Relaxed structures from a DFT study of C on Si's site near the interface of nitrided SiO2 on the polar faces of 4H-SiC

They can include metastable forms and reference structures, such as a clean host or a free molecule. Learned potentials proposed many of the starting structures, and made any amorphous part.

A periodic cell (C167H6N26O124Si243, charge -1, net moment 1 μB), relaxed in HSE06:
566
Lattice="10.6704 11.089 0 -11.524 11.089 0 -0.4669 -0.38 26.8402" pbc="T T T"
C 7.563 11.791 0.524
C -3.53 11.784 0.564
C 3.298 7.29 0.716
C 0.211 7.938 0.703
C -9.487 13.149 0.726
C 1.608 13.15 0.735
C 2.86 18.383 0.713
C -0.222 19.036 0.683
C -0.966 2.926 0.814
C -4.761 6.516 0.772
C -1.391 14.025 0.823
C -5.185 17.601 0.766
C 1.217 5.049 0.894
N -2.718 8.779 0.918
N 8.377 8.765 0.852
N -5.688 9.563 0.897
N 5.423 9.565 0.894
N -0.544 10.965 0.927
N 4.584 12.465 0.948
C 0.785 16.153 0.89
N -0.958 22.059 0.861
N -1.848 5.811 1.04
N -8.641 10.248 0.958
N 2.464 10.247 0.974
N -6.513 12.464 0.951
N -4.425 14.693 0.996
N 6.67 14.694 0.992
N -7.325 15.371 0.999
N 3.767 15.374 1
N -2.274 16.908 1.024
Si 7.137 10.008 1.248
Si -6.074 7.854 1.313
Si 5.042 7.859 1.314
Si -1.045 9.281 1.323
Si -3.991 10 1.282
Si -1.787 12.219 1.332
Si 9.303 12.188 1.301
Si 1.552 19.643 1.348
Si -1.497 20.396 1.288
Si 0.761 3.317 1.448
Si 2.949 5.514 1.449
Si -3.049 7.066 1.429
Si 2.002 8.548 1.358
Si -6.959 10.756 1.388
Si 4.161 10.754 1.393
Si -9.947 11.409 1.365
Si 1.163 11.41 1.386
Si -4.839 12.989 1.374
Si 6.264 12.984 1.365
Si -7.762 13.676 1.386
Si 3.34 13.676 1.389
Si 0.341 14.426 1.448
Si 2.517 16.608 1.449
Si -3.473 18.167 1.409
Si -2.317 4.116 1.457
Si -0.159 6.239 1.493
Si -2.746 15.226 1.455
Si -5.678 15.866 1.458
Si 5.418 15.862 1.459
Si -0.592 17.353 1.487
C -6.122 7.776 3.22
C 5.029 7.797 3.221
C 2.004 8.496 3.25
C -0.966 9.233 3.23
C -3.967 10.023 3.205
C 7.328 10.084 3.164
C 9.209 12.02 3.196
C -1.834 12.22 3.232
C 1.509 19.606 3.241
C -1.556 20.482 3.205
C 0.719 3.292 3.31
C -2.256 4.033 3.318
C 2.886 5.561 3.314
C -0.119 6.275 3.341
C -3.121 7.04 3.3
C 8.837 10.492 3.331
C -6.961 10.733 3.27
C 4.196 10.725 3.272
C -9.951 11.466 3.255
C 1.169 11.468 3.271
C -4.811 12.942 3.261
C 6.289 12.94 3.253
C -7.813 13.676 3.277
C 3.292 13.68 3.279
C 0.317 14.438 3.311
C -2.692 15.181 3.318
C -5.664 15.919 3.32
C 5.429 15.913 3.321
C 2.447 16.662 3.314
C -0.57 17.429 3.334
C -3.545 18.151 3.284
Si 0.252 1.537 3.9
Si 2.44 3.813 3.926
Si -0.553 4.537 3.937
Si -3.534 5.298 3.937
Si 4.597 6.074 3.921
Si 1.593 6.783 3.924
Si -1.407 7.529 3.921
Si -4.406 8.29 3.877
Si 6.763 8.347 3.878
Si -7.421 9.013 3.878
Si 3.732 9.008 3.881
Si 0.731 9.737 3.889
Si -2.256 10.483 3.861
Si -5.251 11.225 3.894
Si 5.938 11.217 3.895
Si -8.249 11.955 3.906
Si 2.891 11.953 3.909
Si -0.118 12.7 3.899
Si -3.113 13.444 3.904
Si 7.995 13.354 3.905
Si -6.099 14.179 3.913
Si 5.009 14.17 3.914
Si 2.029 14.922 3.927
Si -0.984 15.681 3.935
Si -3.964 16.43 3.935
Si 4.152 17.151 3.921
Si 1.145 17.892 3.921
Si -1.874 18.711 3.922
Si 0.21 20.862 3.888
C 0.289 1.596 5.79
C 2.443 3.831 5.807
C -0.549 4.563 5.813
C -3.537 5.316 5.814
C 4.582 6.066 5.805
C 1.588 6.789 5.81
C -1.41 7.534 5.804
C -4.405 8.279 5.781
C 6.702 8.291 5.784
C -7.396 9.003 5.782
C 3.715 9.003 5.785
C 0.729 9.735 5.783
C -2.261 10.478 5.764
C -5.251 11.225 5.792
C 5.864 11.22 5.794
C -8.241 11.96 5.798
C 2.871 11.959 5.798
C -0.124 12.697 5.788
C -3.111 13.441 5.794
C 7.991 13.424 5.796
C -6.093 14.182 5.799
C 5.011 14.177 5.8
C 2.023 14.923 5.808
C -0.975 15.665 5.811
C -3.966 16.419 5.814
C 4.153 17.15 5.804
C 1.157 17.883 5.808
C -1.841 18.639 5.806
C 0.283 20.827 5.784
C 8.832 10.475 5.902
Si 0.728 3.319 6.411
Si -2.263 4.064 6.409
Si 2.877 5.56 6.418
Si -0.128 6.297 6.414
Si -3.12 7.043 6.421
Si -6.109 7.784 6.42
Si 5.008 7.79 6.421
Si 2.014 8.512 6.427
Si -0.978 9.255 6.415
Si -3.97 9.996 6.41
Si 7.176 10.009 6.425
Si -6.963 10.728 6.416
Si 4.16 10.727 6.415
Si -9.957 11.454 6.404
Si 1.161 11.458 6.401
Si 9.251 12.147 6.412
Si -1.832 12.199 6.397
Si -4.818 12.948 6.42
Si 6.291 12.936 6.422
Si -7.8 13.686 6.414
Si 3.307 13.687 6.415
Si 0.309 14.429 6.411
Si -2.691 15.179 6.409
Si -5.67 15.916 6.425
Si 5.427 15.907 6.426
Si 2.446 16.655 6.419
Si -0.564 17.408 6.412
Si -3.543 18.153 6.425
Si 1.563 19.61 6.424
Si -1.445 20.38 6.429
C -1.403 1.119 8.307
C 0.736 3.336 8.297
C -2.269 4.087 8.284
C -5.249 4.82 8.314
C 2.879 5.561 8.297
C -0.133 6.307 8.29
C -3.117 7.044 8.314
C -6.106 7.777 8.312
C 4.993 7.778 8.316
C -9.093 8.511 8.326
C 2.007 8.511 8.325
C -0.977 9.259 8.308
C -3.971 9.994 8.303
C 7.11 9.989 8.337
C -6.96 10.726 8.314
C 4.141 10.725 8.316
C -9.942 11.452 8.287
C 1.159 11.453 8.281
C -1.834 12.192 8.275
C 6.281 12.949 8.315
C -4.818 12.951 8.309
C -7.792 13.692 8.294
C 3.308 13.692 8.294
C 0.31 14.426 8.293
C -2.696 15.179 8.282
C -5.676 15.911 8.315
C 2.451 16.652 8.297
C -0.56 17.4 8.292
C -3.543 18.136 8.321
C -1.393 20.338 8.341
Si -1.005 2.836 8.877
Si -3.964 3.589 8.936
Si 1.165 5.092 8.887
Si -1.83 5.801 8.93
Si -4.826 6.545 8.942
Si 0.294 8.02 8.949
Si -2.685 8.771 8.937
Si 8.414 8.78 8.947
Si -5.679 9.495 8.944
Si -11.647 10.982 8.942
Si -0.541 10.983 8.932
Si -3.537 11.718 8.931
Si 7.565 11.712 8.941
Si -6.528 12.454 8.937
Si 4.575 12.452 8.939
Si -9.492 13.164 8.887
Si 1.61 13.167 8.884
Si -1.431 13.928 8.863
Si -4.392 14.683 8.934
Si -7.379 15.415 8.947
Si 3.718 15.416 8.947
Si 0.735 16.188 8.887
Si -2.256 16.898 8.932
Si -5.25 17.639 8.945
Si -7.812 7.281 8.955
Si 3.291 7.278 8.955
Si 5.421 9.494 8.959
Si -8.672 10.235 8.955
Si 2.433 10.235 8.952
Si -0.136 19.111 8.964
C -1.011 2.843 10.727
C 1.166 5.109 10.75
C -9.478 13.156 10.749
C 1.62 13.156 10.745
C -1.439 13.924 10.711
C 0.739 16.197 10.749
C -3.958 3.598 10.832
C -1.825 5.802 10.833
C -4.822 6.545 10.838
C -2.683 8.78 10.83
C -5.684 9.484 10.845
C -0.535 10.993 10.837
C -3.536 11.723 10.828
C 7.561 11.724 10.842
C -6.532 12.455 10.833
C 4.566 12.454 10.836
C -4.385 14.687 10.829
C -2.251 16.89 10.836
C -5.249 17.634 10.843
C -3.11 19.868 10.845
C -7.817 7.27 10.863
C 3.279 7.269 10.863
C 0.279 8.018 10.858
C 5.407 9.481 10.86
C -8.674 10.228 10.868
C 2.422 10.229 10.865
C -11.631 10.994 10.851
C -7.376 15.417 10.857
C 3.72 15.418 10.856
C -0.144 19.102 10.873
Si 0.733 3.336 11.143
Si 0.306 14.424 11.137
Si -1.388 1.147 11.437
Si -2.231 4.066 11.438
Si -3.107 7.048 11.43
Si -3.978 10.001 11.448
Si -1.815 12.234 11.43
Si -4.825 12.963 11.435
Si 6.274 12.962 11.439
Si -2.658 15.154 11.432
Si -3.533 18.139 11.436
Si -5.232 4.822 11.475
Si 2.844 5.541 11.487
Si -0.121 6.276 11.484
Si -6.112 7.752 11.489
Si 4.984 7.751 11.495
Si -9.112 8.494 11.488
Si 1.985 8.495 11.482
Si -0.979 9.281 11.469
Si 7.117 10 11.455
Si -6.959 10.726 11.458
Si 4.138 10.726 11.463
Si -9.935 11.484 11.503
Si 1.163 11.484 11.497
Si -7.82 13.69 11.459
Si 3.278 13.689 11.457
Si -5.658 15.912 11.476
Si 2.418 16.63 11.486
Si -0.546 17.365 11.489
Si -1.406 20.37 11.477
C 0.737 3.33 12.867
C 0.307 14.418 12.861
C -1.37 1.175 13.338
C -3.098 7.061 13.295
C -3.988 10.011 13.334
C 7.107 10.011 13.344
C -6.961 10.713 13.35
C -1.797 12.261 13.329
C -4.84 12.975 13.305
C 6.255 12.977 13.31
C -3.525 18.148 13.302
C -2.194 4.053 13.357
C -5.192 4.834 13.391
C 2.824 5.502 13.427
C -0.129 6.253 13.439
C -6.129 7.723 13.412
C 4.967 7.72 13.418
C -9.129 8.485 13.375
C 1.966 8.485 13.369
C -0.986 9.314 13.38
C 4.133 10.714 13.354
C -7.836 13.703 13.369
C 3.26 13.704 13.367
C -2.621 15.139 13.351
C -5.618 15.921 13.392
C 2.396 16.592 13.426
C -0.556 17.339 13.444
C -1.413 20.404 13.389
C -9.932 11.508 13.494
C 1.163 11.508 13.487
Si 0.358 1.842 13.89
Si -2.692 2.361 13.921
Si 2.211 3.737 13.882
Si -0.373 4.383 13.891
Si -3.433 5.335 13.918
Si -1.42 7.585 13.949
Si -7.414 8.983 13.926
Si 3.682 8.984 13.925
Si -2.295 10.556 13.936
Si 8.801 10.557 13.943
Si -5.27 11.252 13.937
Si 5.825 11.253 13.942
Si -0.07 12.93 13.884
Si -3.117 13.448 13.916
Si 1.782 14.826 13.877
Si -0.801 15.471 13.889
Si -3.858 16.421 13.919
Si -6.546 5.963 14.049
Si -4.398 8.266 13.961
Si 6.699 8.265 13.967
Si -8.19 11.98 14.001
Si 2.906 11.981 14.001
Si -6.103 14.218 13.984
Si 4.993 14.22 13.985
Si -1.846 18.673 13.953
Si 4.551 5.961 14.052
Si 1.565 6.733 14.078
Si -10.38 9.745 14.066
Si 0.716 9.745 14.059
Si 1.138 17.822 14.08
C 0.735 3.303 15.18
C 0.306 14.388 15.174
H -4.383 8.264 15.441
H 6.713 8.257 15.448
O -3.14 5.463 15.532
O -7.61 8.941 15.55
O 3.481 8.943 15.548
O -3.558 16.541 15.532
O -2.713 2.197 15.562
O -2.548 10.742 15.571
O 8.544 10.745 15.578
O -7.881 12.062 15.624
O 3.209 12.068 15.625
O -3.134 13.281 15.556
O 4.548 5.672 15.694
N -1.591 7.783 15.663
N -5.223 11.504 15.681
N 5.868 11.508 15.685
N -6.148 14.194 15.747
N 4.944 14.2 15.748
O 4.123 16.769 15.691
N -2.013 18.866 15.668
N 0.733 9.432 15.806
N 0.311 20.518 15.813
N 1.628 6.8 15.859
N 1.205 17.887 15.861
Si -3.603 11.847 16.18
Si 7.489 11.85 16.182
H 0.718 3.275 16.268
Si -8.967 8.44 16.282
Si 2.125 8.443 16.279
Si -6.465 12.558 16.283
Si 4.626 12.564 16.285
H 0.29 14.359 16.262
Si -2.107 6.328 16.423
Si -2.529 17.411 16.425
O -0.739 5.452 16.697
Si -0.618 8.782 16.689
Si -6.508 15.583 16.728
Si 4.585 15.59 16.728
O -1.16 16.537 16.701
Si -1.042 19.866 16.693
Si 0.607 6.266 17.174
Si 0.186 17.352 17.176
O -4.975 5.181 17.708
O -2.873 6.775 17.745
O 0.026 7.691 17.717
O -5.396 16.264 17.704
O -3.297 17.859 17.745
O -0.395 18.776 17.721
O -8.514 8.438 17.812
O 2.574 8.445 17.809
O -1.311 9.704 17.822
O -3.609 11.959 17.759
O 7.482 11.963 17.762
O -7.592 15.02 17.839
O 3.496 15.028 17.835
O -1.742 20.786 17.823
O -6.616 12.607 17.899
O 4.472 12.615 17.902
Si -4.217 6.352 18.518
Si -4.64 17.432 18.517
O 1.151 5.667 18.605
O 0.732 16.751 18.605
O -5.132 7.678 18.691
O 5.966 7.667 18.697
Si -7.521 13.673 18.748
Si 3.567 13.683 18.748
O 0.287 0.661 18.818
O -0.148 11.756 18.83
O -9.004 13.077 18.952
O 2.085 13.084 18.956
Si -1.081 10.481 19.214
Si -1.506 21.571 19.209
Si -8.631 8.859 19.348
Si 2.462 8.864 19.346
O -5.069 10.34 19.307
O 6.036 10.33 19.307
Si -3.901 11.47 19.259
Si 7.195 11.469 19.259
O -9.024 10.425 19.38
O 2.069 10.43 19.379
Si -9.8 11.835 19.562
Si 1.294 11.839 19.568
Si -5.562 8.842 19.732
Si 5.535 8.835 19.733
O -2.525 10.834 19.768
O 8.58 10.85 19.768
O -3.655 5.816 19.927
O -4.075 16.887 19.921
Si 0.678 6.386 20.023
O -7.151 8.777 19.975
O 3.945 8.778 19.967
Si 0.258 17.468 20.023
O -0.957 6.213 20.122
O 1.426 7.847 20.078
O -4.106 12.812 20.128
O 6.976 12.812 20.125
O -1.378 17.295 20.121
O 1.004 18.929 20.081
O -6.903 13.867 20.22
O 4.184 13.889 20.218
O -0.377 9.835 20.563
O -0.801 20.922 20.556
Si -2.293 5.509 20.746
Si -2.715 16.595 20.746
O -2.179 3.881 20.835
O -2.595 14.967 20.852
O -4.881 8.466 21.138
O 6.207 8.459 21.143
O -10.108 11.973 21.159
O 0.991 11.973 21.166
Si -3.187 2.701 21.32
Si -3.607 13.789 21.329
O 1.187 5.682 21.395
O 0.768 16.76 21.393
Si -6.393 13.696 21.739
Si 4.696 13.701 21.735
Si -10.887 10.697 21.823
Si 0.21 10.699 21.83
O -4.977 14.472 21.879
O 6.116 14.469 21.88
O 7.62 10.408 22.145
O -2.53 6.097 22.222
O -3.47 10.408 22.158
O -6.069 12.164 22.172
O 5.006 12.162 22.152
O -2.96 17.2 22.213
O -2.458 1.831 22.477
Si -4.476 9.203 22.499
Si 6.616 9.205 22.499
O -2.89 12.92 22.494
O -0.571 0.067 22.764
O -9.833 9.937 22.791
O 1.26 9.935 22.799
O -0.995 11.163 22.773
O -7.529 14.204 22.75
O 3.567 14.208 22.756
Si 1.292 5.782 23
Si -2.553 11.419 23.005
Si 8.541 11.419 22.99
Si 0.863 16.865 22.998
O -5.754 9.816 23.262
O 5.339 9.823 23.259
O -3.748 8.141 23.425
O 7.347 8.148 23.428
O 1.843 4.365 23.511
Si -3.36 6.591 23.495
O 2.335 6.919 23.466
Si -6.225 11.326 23.548
Si 4.864 11.334 23.536
O 1.416 15.454 23.521
Si -3.792 17.684 23.488
O 1.901 18.006 23.465
O -4.694 5.697 23.692
O -5.126 16.79 23.68
O -0.527 17.186 23.742
O -0.092 6.107 23.756
O -7.787 11.304 23.87
O 3.305 11.306 23.871
Si 3.188 3.663 24.028
Si 2.762 14.751 24.035
Si -9.057 10.369 24.154
Si 2.038 10.367 24.161
O -2.905 11.099 24.568
O 8.183 11.107 24.55
O -6.519 7.315 24.672
O 4.585 7.321 24.672
O 4.193 4.689 24.766
Si -5.808 5.867 24.84
Si 5.29 5.868 24.834
O -2.448 6.535 24.806
Si -8.112 7.527 24.799
Si 2.992 7.528 24.802
O -5.375 11.952 24.795
O 5.718 11.978 24.768
O 3.769 15.773 24.777
O -2.883 17.613 24.799
O -8.536 9.06 24.916
O 2.561 9.059 24.923
Si -0.966 6.046 25.117
O -10.004 11.238 25.12
O 1.094 11.233 25.133
O -8.874 13.634 25.064
O 2.219 13.633 25.07
Si -1.398 17.13 25.107
O -0.041 2.175 25.225
O -0.472 13.253 25.235
O -2.81 2.367 25.347
O -3.24 13.443 25.368
O -1.116 4.471 25.491
Si -3.914 11.947 25.531
Si 7.177 11.962 25.509
O -1.545 15.552 25.483
Si 1.433 1.663 25.692
Si 1.006 12.749 25.7
Si -1.355 2.909 25.844
Si -1.783 13.996 25.849
O 2.558 6.723 26.147
O -0.293 7.135 26.148
O 2.119 17.816 26.145
O -0.723 18.224 26.128
O -5 5.886 26.229
O -5.429 16.962 26.222
H 0.787 4.671 26.645
H 0.354 15.784 26.641
